Simulation summary

| crystal | symmetry | functional | remark | formation energy referenced to the I4/m phases of Sr2ZrRuO6 and Ca2ZrRuO6 [meV atom⁻¹] |
|---|---|---|---|---|
| RuZrCaSrO6 | I-4 | WC | doubtful: it includes the strain energy of another functional's geometry | 4.735 |